Computed values

MgPb3S4 in R-3m
functional: r²SCAN
effective mass of electrons: 0.29 m_e

Cs2LiCrBr6 in P-3m1
functional: BLYP
remark: doubtful
effective mass of electrons: 1.76 m_e

H8N2ClF in F-43m
functional: rVV10
effective mass of electrons: 0.44 m_e

ordered Cs0.5K0.25Rb0.25CaBi in I4mm
functional: r²SCAN
effective mass of electrons: 0.19 m_e

ordered Sn0.5Ge2Si0.5C in I-4
functional: r²SCAN
effective mass of electrons: 0.14 m_e

SrAs2SeS3 in P1
functional: r²SCAN
effective mass of electrons: 0.39 m_e

Cu3AgCd2I8 in C2
functional: GFN1-xTB (tight binding)
effective mass of electrons: 0.37 m_e

YSiTe3 in P-31m, two-dimensional crystal, 3 ML
functional: HISS
effective mass of electrons: 0.31 m_e

Sc3Ga4AlAs8 in Pm
functional: GGA-PBEsol
effective mass of electrons: 0.08 m_e

CuSe2Cl in P2_1/c, two-dimensional crystal, 5 ML
functional: LDA
effective mass of electrons: 1.00 m_e

AgCu2AsS4 in Pmn2_1
functional: r²SCAN
effective mass of electrons: 0.13 m_e

PbAt2 in P6_3mc, two-dimensional crystal, 1-layer-thick film
functional: HSE
effective mass of electrons: 0.20 m_e

BaSr2Te2S in C2/c
functional: r²SCAN+D3(BJ)+SOC
remark: doubtful
effective mass of electrons: 0.40 m_e

ordered Bi2S0.5Se2.5 in Cm
functional: GLLB-SC
effective mass of electrons: 0.19 m_e

MgCdHg2S4 in I-42m
functional: GGA-PBEsol
effective mass of electrons: 0.10 m_e

AlCl3 in R-3, two-dimensional crystal, 4 ML
functional: rVV10
remark: doubtful: the result may have an error that comes from the set-up or the analysis
effective mass of electrons: 0.72 m_e